Simulation summary

compound & symmetry & theory & remark & energy of mixing ΔE$_{mix}$ (reference states: Pd$_2$OCl$_2$ and Pt$_2$OCl$_2$, both in space group I41/amd) [meV atom⁻¹] \\
\hline
monoclinic PdPtOCl$_2$ & C2/c & vdW-DF3-opt1 & doubtful: it includes the strain energy of another functional's geometry & -3.801 \\